First-principles data

* Y2ScZrP4 [P2/m]: DFT-r2SCAN shortest Sc–P distance 2.68 Å, shortest Zr–P distance 2.68 Å, shortest Y–P distance 2.80 Å
* NbCo3In2 [P4/mmm]: DFT-r2SCAN shortest Nb–Co distance 2.63 Å, shortest Co–In distance 2.72 Å
* BaSnP2 [#15]: r2SCAN+rVV10 shortest Sn–P distance 2.50 Å, shortest Ba–P distance 3.15 Å
* Fe6SiB2 [#71]: DFT-r2SCAN nearest-neighbour spacing d(B–B) 1.80 Å, shortest Fe–B distance 2.10 Å, shortest Fe–Si distance 2.35 Å
* La4AgAl3 [#123]: DFT-r2SCAN shortest La–Al distance 3.25 Å, shortest La–Ag distance 3.34 Å
* RhIrIn2 [#225]: DFT-r2SCAN shortest Ir–In distance 2.78 Å, shortest Rh–In distance 2.78 Å
* TbCo2In [#51]: DFT-r2SCAN nearest-neighbour spacing d(Co–Co) 2.43 Å, shortest Tb–Co distance 2.72 Å, shortest Co–In distance 2.80 Å
* CrHf3Se6 [#148]: DFT-r2SCAN shortest Hf–Se distance 2.67 Å, shortest Cr–Se distance 2.68 Å
* Zr2TiNiPd3As4 [#6]: DFT-r2SCAN shortest Ni–As distance 2.34 Å, shortest Pd–As distance 2.42 Å, shortest Ti–As distance 2.64 Å, shortest Zr–As distance 2.65 Å
* V6CrGe [#38]: DFT-r2SCAN nearest-neighbour spacing d(V–V) 2.51 Å, shortest V–Cr distance 2.55 Å, shortest V–Ge distance 2.56 Å
* Ca2MnSbO6 [#2]: r2SCAN+U shortest Mn–O distance 1.93 Å, shortest Sb–O distance 1.95 Å, shortest Ca–O distance 2.33 Å
* Ni3Zn2 [#43]: DFT-r2SCAN shortest Ni–Zn distance 2.41 Å
* C12H14ClN3 [#2]: r2SCAN+rVV10 shortest C–H distance 1.08 Å, nearest-neighbour spacing d(N–N) 1.29 Å, shortest C–N distance 1.33 Å, nearest-neighbour spacing d(C–C) 1.38 Å, shortest C–Cl distance 1.74 Å
* HfZnGe2 [#129]: DFT-r2SCAN shortest Zn–Ge distance 2.62 Å, nearest-neighbour spacing d(Ge–Ge) 2.68 Å, shortest Hf–Ge distance 2.78 Å
* Y2ScAs2 [P4/mbm]: DFT-r2SCAN shortest Y–As distance 2.85 Å, shortest Sc–As distance 2.86 Å
* RbLiSiAs2 [C2/m]: r2SCAN+rVV10 shortest Si–As distance 2.34 Å, shortest Li–As distance 2.46 Å, shortest Rb–As distance 3.46 Å
* Ba2Au3Zn [#69]: DFT-r2SCAN shortest Au–Zn distance 2.60 Å, shortest Ba–Au distance 3.45 Å
* Y6IrGe2 [#189]: DFT-r2SCAN shortest Y–Ir distance 2.92 Å, shortest Y–Ge distance 2.99 Å
* TlNiRu2O8 [#12]: r2SCAN+U shortest Ru–O distance 1.73 Å, shortest Ni–O distance 1.98 Å, shortest Tl–O distance 2.81 Å
* Ti9Ga2Al [#123]: DFT-r2SCAN nearest-neighbour spacing d(Ti–Ti) 2.83 Å, shortest Ti–Ga distance 2.84 Å, shortest Ti–Al distance 2.85 Å
* Sc4V2In3N3 [#15]: DFT-r2SCAN shortest V–N distance 2.10 Å, shortest Sc–N distance 2.19 Å, nearest-neighbour spacing d(In–In) 2.99 Å
* MgRhAu2 [#123]: DFT-r2SCAN nearest-neighbour spacing d(Au–Au) 2.83 Å, shortest Mg–Rh distance 2.83 Å
* CaPd2Ga5 [#71]: DFT-r2SCAN shortest Pd–Ga distance 2.43 Å, shortest Ca–Pd distance 3.24 Å
* Pd3Cu2Au8 [#10]: DFT-r2SCAN nearest-neighbour spacing d(Cu–Cu) 2.54 Å, shortest Cu–Au distance 2.61 Å, shortest Pd–Au distance 2.77 Å
* BiNiIrO6 [#102]: r2SCAN+U shortest Ir–O distance 1.93 Å, shortest Ni–O distance 2.03 Å, shortest Bi–O distance 2.12 Å
* Pd5Ag5Au2 [#12]: DFT-r2SCAN shortest Pd–Ag distance 2.79 Å, nearest-neighbour spacing d(Pd–Pd) 2.80 Å, nearest-neighbour spacing d(Ag–Ag) 2.81 Å, shortest Pd–Au distance 2.82 Å
* CaLaPt2In4 [Amm2]: DFT-r2SCAN shortest Pt–In distance 2.76 Å, shortest Ca–Pt distance 3.00 Å, shortest La–Pt distance 3.00 Å
* ScTiPt6 [#123]: DFT-r2SCAN nearest-neighbour spacing d(Pt–Pt) 2.75 Å, shortest Ti–Pt distance 2.75 Å, shortest Sc–Pt distance 2.79 Å
* HfV2Ga4 [#139]: DFT-r2SCAN nearest-neighbour spacing d(Ga–Ga) 2.53 Å, nearest-neighbour spacing d(V–V) 2.60 Å, shortest Hf–Ga distance 2.75 Å
* Rb3CdNp2O9 [#156]: r2SCAN+U shortest Np–O distance 1.96 Å, shortest Cd–O distance 2.29 Å, shortest Rb–O distance 3.00 Å
* CsGa2P5O16 [Pc]: DFT-r2SCAN shortest P–O distance 1.47 Å, shortest Ga–O distance 1.89 Å, shortest Cs–O distance 3.11 Å
* Li2BrCl [#156]: DFT-r2SCAN shortest Li–Cl distance 2.36 Å, shortest Li–Br distance 2.49 Å